crystal	symmetry	system	method	result
defect chalcopyrite CdIn2Te4	I-4	-	hybrid DFT (HSE06)	smallest HSE06 direct gap between the first and second conduction bands near the band edge (up to 5 eV) 0.78 eV
CdSb₂F₈	C2/m	-	hybrid DFT (HSE06)	smallest HSE06 direct gap between the first and second conduction bands near the band edge (up to 5 eV) 1.04 eV
ullmannite-type IrSbSe	P2₁3	-	hybrid DFT (HSE06)	smallest HSE06 direct gap between the first and second conduction bands near the band edge (up to 5 eV) 0.03 eV; limited conduction-band DOS effective mass from HSE06 2.558 m0
In₂TeS₄	C2/m	carriers: both	hybrid DFT (HSE06)	smallest HSE06 direct gap between the first and second conduction bands near the band edge (up to 5 eV) 1.20 eV; smallest principal hole effective mass (HSE06) 0.83 m0; maximum effective mass of holes over all directions with the HSE06 hybrid functional 2.49 m0; assured HSE06 hole DOS effective mass 2.25 m0; valence-band N_v*K* at the HSE06 level 2.0; assured N_v*K* for holes (HSE06) 2.0
BaAg₂SiS₄	I-42m	-	hybrid DFT (HSE06)	smallest HSE06 direct gap between the first and second conduction bands near the band edge (up to 5 eV) 1.53 eV
Ag₂CdSiTe₄	I-42m	-	hybrid DFT (HSE06)	smallest HSE06 direct gap between the first and second conduction bands near the band edge (up to 5 eV) 1.16 eV
MgGa₂SiN₄	Pmn2₁	-	hybrid DFT (HSE06)	smallest HSE06 direct gap between the first and second conduction bands near the band edge (up to 5 eV) 2.03 eV
Ag₂SiTe₂Se	Cmc2₁	-	hybrid DFT (HSE06)	smallest HSE06 direct gap between the first and second conduction bands near the band edge (up to 5 eV) 0.63 eV